Simulation summary

formula; system; theory; remark; log₁₀ D_eff (cm² s⁻¹) at 100 °C, accounting for trapping in charge state -1, with the Fermi level at the conduction-band minimum; log₁₀ D_eff (cm² s⁻¹) at 200 °C, accounting for trapping in charge state -1, with the Fermi level at the conduction-band minimum; log₁₀ D_eff (cm² s⁻¹) at 300 °C, accounting for trapping in charge state -1, with the Fermi level at the conduction-band minimum; log₁₀ D_eff (cm² s⁻¹) at 400 °C, accounting for trapping in charge state -1, with the Fermi level at the conduction-band minimum
interstitial H in a-InGaZnO₄ at a reduced density of 5.24 g/cm³; 168-atom model no. 5; HSE06 + transition-state theory with r²SCAN prefactors; "a learned potential made the glass; the activation energy is too high, to judge by measurements"; -14.8; -12.0; -10.3; -9.1